First-principles data

chalcopyrite MgSiAs2 (I-42d), Ag substituting for Si, 1 in 16; DFT-LDA (remark: doubtful); net μ_spin per cell 0.008 μ_B; largest on-site spin moment 0.000 μ_B
RhRb₃F₆ (No. 2), Ti at the Rh position, on 1 of 4 sublattice sites; DFT (PBEsol); net μ_spin per cell 1 μ_B; largest on-site spin moment 0.697 μ_B
Ni₂Co₇Fe (No. 156), Zn at the Co position (site 3 of 7), doped with 14.3% zinc; r2SCAN meta-GGA (remark: doubtful); net μ_spin per cell 14.38 μ_B
ZnCd₅S₆ (No. 157), N at the S position (site 1 of 3), on 1 of 18 sublattice sites; DD-r2SCANH (remark: doubtful); net μ_spin per cell 1 μ_B; largest on-site spin moment 0.391 μ_B
VMgO₃ (No. 63), Mn at the vanadium position, on 1 of 8 sublattice sites; r2SCAN meta-GGA; net μ_spin per cell 10 μ_B; largest on-site spin moment 3.110 μ_B
VTiO₃ (No. 161), Mg at the vanadium position, on 1 of 8 sublattice sites; DFT (PBEsol); net μ_spin per cell 3.001 μ_B; largest on-site spin moment 1.740 μ_B
GaP (gallium phosphide), Se at the Ga position, doped with 12.5% selenium; DFT (PBEsol) (remark: doubtful); net μ_spin per cell 0.437 μ_B; largest on-site spin moment 0.085 μ_B
Zn₅Hg₂S₆Te (No. 160), Br at the S position (site 2 of 6), on 1 of 18 sublattice sites; DFT (PBEsol) (remark: doubtful: the moment doesn't fit the electron count, so bands are partly filled on this k-mesh); net μ_spin per cell 0.542 μ_B; largest on-site spin moment 0.032 μ_B
LiFePO4 (Cmcm), Ga substituting for Fe, 1 in 4; PBEsol+SOC; net μ_spin per cell 11.02 μ_B; largest on-site spin moment 3.455 μ_B; max. abs. orbital moment on a single atom 0.088 μ_B
Ga₄In₄Se₇Te (No. 1), neutral Te-on-In antisite (site 4 of 4), simulation box of 32 atoms; MS-PBEl; net μ_spin per cell 1 μ_B; largest on-site spin moment 0.318 μ_B
PbBPO5 (P3121), neutral Li interstitial, 24-atom cell; mTASK; net μ_spin per cell 0.998 μ_B; largest on-site spin moment 0.230 μ_B
InGaAl4Sb6 (P1), neutral Sb vacancy (site 5 of 6), 24-atom cell; DFT-LDA (remark: doubtful); net μ_spin per cell 0.000 μ_B; largest on-site spin moment 0.000 μ_B
Ga₂Te₅ (digallium pentatelluride) (No. 87), Mo at the Te position (4-fold site), on 1 of 20 sublattice sites; r2SCAN meta-GGA; net μ_spin per cell 4 μ_B; largest on-site spin moment 3.282 μ_B
ZnSeO₃ (zinc selenite) (No. 62), Bi at the Zn position, on 1 of 8 sublattice sites; PBEsol+D3(BJ); net μ_spin per cell 0.998 μ_B; largest on-site spin moment 0.353 μ_B
MgLi₂GeTe₄ (No. 82), Br at the Te position, on 1 of 16 sublattice sites; r2SCAN+D3(BJ)-ATM; net μ_spin per cell 1 μ_B; largest on-site spin moment 0.255 μ_B
double perovskite LaMgNaTeO₆, Nb at the Te position, on 1 of 4 sublattice sites; SCAN; net μ_spin per cell 1 μ_B; largest on-site spin moment 0.174 μ_B